DFT results

When monoclinic Ba1 In2 Se6 Zr1 (P21/m, monoclinic) is calculated with r2SCAN, the total magnetic moment per atom is 0.00 Bohr magnetons per atom.
When the trigonal Ge2 O6 Tc1 (2-1-11) surface (P-31m, trigonal) is calculated with r2SCAN, the γ_surf is 1.77 J m-2.
When hexagonal Ir1 Mn1 Si1 (P-62m, hexagonal) is calculated with r2SCAN, the total magnetic moment per atom is 1.32 Bohr magnetons per atom.
We ran r2SCAN on orthorhombic Al3 Fe2 Pd1 (Pmmm, orthorhombic) and found that its shear modulus of elasticity is 79 GPa and its E-modulus is 201 GPa.
When monoclinic ordered K0.5Na0.5TiTe2 (P2/c, monoclinic) is calculated with r2SCAN (remark: the magnetic order is undecided), the total magnetic moment per atom is 0.25 Bohr magnetons per atom.
When CuZr2MoN4 (Cmc21) is calculated with r2SCAN, the ρ is 7.42 g/cm³, the signed distance to the hull of all other phases (positive above) is 84 meV/atom, the cohesive energy (E_coh) is 6.14 eV atom⁻¹ and the electronic DOS g(E_F) is 0.15 per eV per atom.
When monoclinic As1 Ca1 Mn1 O5 (C2/c, monoclinic) is calculated with r2SCAN, the total magnetic moment per atom is 0.00 Bohr magnetons per atom.
We ran r2SCAN+rVV10 on triclinic Ge7 Rb7 Si1 Te12 Tl1 (P1, triclinic) and found that its ρ is 4.72 g/cm³, its signed distance to the hull of all other phases (positive above) is 111 meV/atom and its cohesive energy (E_coh) is 3.04 eV atom⁻¹.